HfNb<sub>3</sub>S<sub>8</sub> (hafnium niobium sulfide) in P-3m1 by GGA-PBE -> near-Fermi-level density of states (DOS, window half-width ≈ 0.4 eV) 0.453 states/eV per atom